Calculated properties

[CCSD(T)//ωB97X-D3(BJ)] reaction PCl₂(SH)(g) + e⁻ → PCl(SH)⁺(g) + Cl(g) + 2e⁻ (remark: not checked against measurements): reaction threshold energy from thermochemistry at 0 K = 11.11 eV